Computed values

With hybrid DFT (HSE06), we obtain for CsKInBi in R3m a mean electron mass of 0.42 m_e. With r²SCAN+rVV10, we obtain for C8H7IO2Ru in P-1 a mean electron mass of 2.13 m_e. Calculations on C₁₀H₁₄O₄Pt in #2 (-0.5% (001) biaxial strain) with r²SCAN+rVV10 yield a mean electron mass of 2.45 m_e. Calculations on lead metaantimonate in #162 (-0.75% [11̄00] uniaxial strain) with DFT-LDA yield a mean electron mass of 0.42 m_e. Calculations on Cd5ZnS2Te4 in Cm (+1.5% biaxial strain in the (001) plane) with DFT (r2SCAN) yield a mean electron mass of 0.11 m_e. With N12-SX, we obtain for Rb3AgH4 in Imm2 a mean electron mass of 0.77 m_e. Calculations on Bi₂Si₃O₉ in #176 (under an applied pressure of 2 GPa) with DFT (r2SCAN) yield a mean electron mass of 0.90 m_e. Calculations on HgGa2Te2Se2 in P1 with DFT (r2SCAN) yield a mean electron mass of 0.12 m_e. Calculations on carbon disulfide in #60 with r²SCAN+rVV10 (remark: doubtful) yield a mean electron mass of 1.32 m_e. With DFT (PBEsol), we obtain for antimony trioxide in #186 a mean electron mass of 0.40 m_e. With PBEsol+D3, we obtain for rubidium magnesium cadmium fluoride (Rb₂MgCdF₆) in #225 (-2% (001) biaxial strain) a mean electron mass of 0.49 m_e. With rSCAN, we obtain for a two-dimensional structure of BiSb₃SeTe₅ a mean electron mass of 0.11 m_e. Calculations on NaHS in Aem2 (on the lattice of AgHS) with HLE17 yield a mean electron mass of 0.47 m_e. With rev-vdW-DF2, we obtain for W₂Mo₂S₇Te in #156 a mean electron mass of 0.46 m_e. Calculations on Cd₆Cs₃Rb₃AsP₅ in #157 with DFT (PBEsol) (remark: doubtful: the gap is so narrow that the bands may be inverted) yield a mean electron mass of 0.03 m_e. Calculations on lanthanum lutetium scandium selenide (LaLuSc₂Se₆) in #156 (-4.5% [11̄00] uniaxial strain) with DFT (r2SCAN) (remark: doubtful) yield a mean electron mass of 0.79 m_e.